DFT results

| Compound | Symmetry | System | Functional | Remark | Surface energy [J/m^2] |
|---|---|---|---|---|---|
| Zr2N | I41/amd, tetragonal | (101)-oriented surface, 8.1 Å slab | HSE06 | doubtful: it includes the strain energy of another functional's geometry | 2.35 |
| Ba2YOsO6 | Fm-3m, cubic | (110)-oriented surface, 8.8 Å slab | r2SCAN | not the ground state | 1.56 |